Calculated properties

- (120) GaMg2AgS4 surface in Pmn21: DFT-r2SCAN surface energy 0.53 J/m2
- (100) Ta3Ti5Ra3LiO21 surface in Cmc21: DFT-r2SCAN surface energy 1.13 J/m2
- Nb4MoMn in P4/mmm, (113) surface, no spin: DFT-r2SCAN surface energy 2.77 J/m2
- Ba2NbO4 in I4/mmm, (001) surface: DFT-r2SCAN surface energy 0.49 J/m2